First-principles data

Q: What does PET-OMAD-S+D3(BJ) (machine-learned potential) give for GaInTe2 in P6_3mc, #186 (remark: without LO-TO splitting)?
A: The ω_max(Γ) is 250 cm-1.

Task: estimate the PBEsol result for MoPt2Ta in Pmm2, #25.
Answer: ΔEf -0.53 eV per atom

Q: What does PBEsol give for GaAlP2 in Cm?
A: The V/N is 20.3 A^3/atom.

Task: estimate the PBEsol result for LaO3Y in P-3m1, #164 (ε_biax = -0.5% in the (10-10) plane).
Answer: strain energy 0.249 meV per atom and average in-plane stress (tensile positive) -0.526 GPa